r2SCAN+rVV10 run on originally bare (1-102) face of alpha-Al₂O₃ after uptake of 0.8 HF molecules per square nanometer, 1.22 nm² slab cell finished: initial mean Bader charge of surface O later bonded to 1 added H = -1.70 e, q_O from Bader analysis, averaged over surface O with 1 bonded added H, after modification = -1.54 e, mean O–Al back-bond length before modification, for back bonds that stay intact, surface O bonded to 1 of the added H = 1.845 Å, mean bond distance from surface O carrying 1 added H to its back-bonded Al neighbours, intact bonds, after modification = 2.014 Å
r2SCAN+rVV10 run on initially bare tetragonal SrTiO3(001), TiO2-ended, after adsorbing 7.4 HF per nm², 1.21 nm² cell (remark: a rebuilt layer, which a real surface needn't reach) finished: initial mean Bader charge of surface Ti later bonded to 2 added F = 2.29 e, q_Ti from Bader analysis, averaged over surface Ti with 2 bonded added F, after modification = 2.38 e, mean Ti–O back-bond length before modification, for back bonds that stay intact, surface Ti bonded to 2 of the added F = 1.925 Å, mean bond distance from surface Ti carrying 2 added F to its back-bonded O neighbours, intact bonds, after modification = 1.930 Å
r2SCAN+rVV10 run on Si(111):OH (1 ML OH on the top Si atoms) after substitution of 5.2 OH nm⁻² by Cl, 1.15 nm² slab cell finished: initial mean Bader charge of surface Si later bonded to 1 added Cl = 0.88 e, q_Si from Bader analysis, averaged over surface Si with 1 bonded added Cl, after modification = 0.64 e, mean interatomic distance, prior to modification, along the Si–Si back bonds that stay intact, for surface Si binding 1 added Cl = 2.351 Å, mean interatomic distance along intact Si–Si back bonds in the modified surface, for surface Si binding 1 added Cl = 2.347 Å
r2SCAN+rVV10 run on HF-adsorbed hydroxylated β-Ga₂O₃(010) (5.8 HF/nm² on a surface with 5.8 terminal and 5.8 bridging OH/nm²), 1.37 nm² slab cell (remark: the starting surface has a lower form) finished: initial mean Bader charge of surface Ga later bonded to 2 added F = 2.00 e, q_Ga from Bader analysis, averaged over surface Ga with 2 bonded added F, after modification = 2.10 e, mean Ga–O back-bond length before modification, for back bonds that stay intact, surface Ga bonded to 2 of the added F = 1.939 Å, mean bond distance from surface Ga carrying 2 added F to its back-bonded O neighbours, intact bonds, after modification = 1.969 Å
r2SCAN+rVV10 run on initially bare Si-Co-Si-trilayer-terminated CoSi₂(111) after adsorption of 0.9 Br per nm², 1.10 nm² slab cell finished: initial mean Bader charge of surface Co later bonded to 1 added Br = -1.03 e, q_Co from Bader analysis, averaged over surface Co with 1 bonded added Br, after modification = -0.73 e, mean Co–Si back-bond length before modification, for back bonds that stay intact, surface Co bonded to 1 of the added Br = 2.287 Å, mean bond distance from surface Co carrying 1 added Br to its back-bonded Si neighbours, intact bonds, after modification = 2.336 Å
r2SCAN+rVV10 run on initially bare AlN(10-10), after adsorbing 9.7 HCl per nm², 0.93 nm² cell (remark: a rebuilt layer, which a real surface needn't reach) finished: initial mean Bader charge of surface Al later bonded to 1 added Cl = 2.43 e, q_Al from Bader analysis, averaged over surface Al with 1 bonded added Cl, after modification = 2.50 e, mean Al–N back-bond length before modification, for back bonds that stay intact, surface Al bonded to 1 of the added Cl = 1.810 Å, mean bond distance from surface Al carrying 1 added Cl to its back-bonded N neighbours, intact bonds, after modification = 1.884 Å
r2SCAN+rVV10 run on initially clean Ag(100) after adsorption of 24.1 O atoms per nm², 1.33 nm² slab cell (remark: a rebuilt layer, which a real surface needn't reach; the slab may be too thin) finished: initial mean Bader charge of surface Ag later bonded to 2 added O = 0.01 e, q_Ag from Bader analysis, averaged over surface Ag with 2 bonded added O, after modification = 0.46 e, mean interatomic distance, prior to modification, along the Ag–Ag back bonds that stay intact, for surface Ag binding 2 added O = 2.883 Å, mean interatomic distance along intact Ag–Ag back bonds in the modified surface, for surface Ag binding 2 added O = 3.126 Å
r2SCAN+rVV10 run on hexagonal La₂O₃(0001), initially bare, with 3.3 O per nm² each replaced by 2 Cl, 1.20 nm² slab cell (remark: a rebuilt layer, which a real surface needn't reach) finished: initial mean Bader charge of surface La later bonded to 3 added Cl = 2.09 e, q_La from Bader analysis, averaged over surface La with 3 bonded added Cl, after modification = 2.07 e, mean La–O back-bond length before modification, for back bonds that stay intact, surface La bonded to 3 of the added Cl = 2.597 Å, mean bond distance from surface La carrying 3 added Cl to its back-bonded O neighbours, intact bonds, after modification = 2.359 Å